Computed values

According to HSE06 on r²SCAN geometries, an O atom (bonded to 2 In and 2 Zn; 2.98 Å from the defect) at an O vacancy (charge 0; the missing O was bonded to 1 Ga and 2 Zn; nearest metals Ga at 1.6 Å, Zn at 1.7 Å, Zn at 1.8 Å, In at 3.0 Å and Ga at 3.4 Å) in amorphous InGaZnO_x (In/Ga/Zn molar ratio 5/1/3) (remark: such values missed their lab check; a learned potential made the glass) has a ¹⁷O QCC (C_Q) of 2.59 MHz.